Computed values

Zn2Ni2Sr [Fddd] by DFT-r2SCAN => imaginary part of the interband dielectric function at 0.5 eV 77, imaginary part of the interband dielectric function at 0.75 eV 41, imaginary part of the interband dielectric function at 1 eV 37, imaginary part of the interband dielectric function at 1.25 eV 28, imaginary part of the interband dielectric function at 1.5 eV 23, imaginary part of the interband dielectric function at 2 eV 15
Y2Mo4Ga3C3 [C2/c] by DFT-r2SCAN => minimum Mo–C interatomic distance 2.08 Å, minimum Y–C interatomic distance 2.47 Å, smallest gallium–gallium separation d_min 2.74 Å
CaPS4 [P-1] by r2SCAN+rVV10 => 44 component of the elastic stiffness tensor in Voigt notation 18.6 GPa, 55 component of the elastic stiffness tensor in Voigt notation 9.4 GPa, 66 component of the elastic stiffness tensor in Voigt notation 8.5 GPa, 14 component of the elastic stiffness tensor in Voigt notation 0.7 GPa, 15 component of the elastic stiffness tensor in Voigt notation -5.6 GPa, 16 component of the elastic stiffness tensor in Voigt notation 4.3 GPa
Co3La4O9 [Pnma] by DFT-HSE06 => computed band gap Eg 3.28 eV